{"compound": "SiO2(101) (α-cristobalite, 4.9 single silanols/nm²)", "system": "gain peak (mostly the O-H stretch of hydrogen-bonded OH bonded to Si; the lower in wavenumber of 2 such) in the infrared difference spectrum (after less before, reacting groups only, field normal to the surface, 20 cm-1 line width) of the step O-HfCl3* + glycol → O-HfCl2(OCH2CH2OH)* + HCl (earlier: HfCl4 binds at O-H and loses Cl as HCl), 1.6 nm² cell", "method": "r²SCAN+rVV10", "remark": "such values missed their lab check in r2SCAN+rVV10; the product may have lower forms", "ω_harm [1/cm]": 3261}
{"compound": "β-Si3N4(0001) with 6.0 NH2 and 6.0 NH per nm²", "system": "band of the N-H stretch of weakly hydrogen-bonded NH bonded to two Si (2 modes per cell) at the reacting site after the step N-H* + N-Hf(NH2)3* → (N)2Hf(NH2)2* + NH3 (earlier: HfCl4 binds at N-H and loses Cl as HCl, then NH3 replaces the grafted group's Cl with NH2, releasing HCl (three times)), 1.5 nm² cell", "method": "r²SCAN+rVV10", "remark": "such values missed their lab check in r2SCAN+rVV10; the product may have lower forms", "harmonic band position averaged over modes with intensities as weights [1/cm]": 3432, "harmonic wavenumber with deuterium substituted for hydrogen [1/cm]": 2507}